Simulation summary

crystal & symmetry & case & theory & result \\
\hline
HgS & P42/mnm & neutral S-on-Hg antisite, 32-atom cell, Hg-rich & DFT (r2SCAN) & formation enthalpy 2.6 eV \\
FrLuS2 & R-3m & (11-20) surface, 4.0 Å film & mTASK & ionisation energy 5.1 eV \\
Sc2InN3 & C2/c & (010) surface, 14.4 Å film & DFT (r2SCAN) & mean nearest-neighbour (NN) spacing 2.192 Å; slab thickness between the outermost nuclei 12.75 Å; min. internuclear distance 2.114 Å \\
(001) PdBiTe surface & #198 & d$_{slab}$ = 13.3 Å & DFT (r2SCAN) & DOS within ~0.2 eV of E$_F$ 0.460 states/eV per atom \\